- Ag$_{3}$Zn$_{3}$In (No. 176): PBEsol density of states N(E) averaged over approximately E$_{F}$ ± 0.4 eV 0.243 states/eV per atom
- Ge$_{4}$Si$_{3}$ (No. 8), In$_{Ge}$ center (site 6 of 8), substituted fraction x = 1/24: r2SCAN-L (remark: doubtful: it includes the strain energy of another functional's geometry) energy of substitution 0.8 eV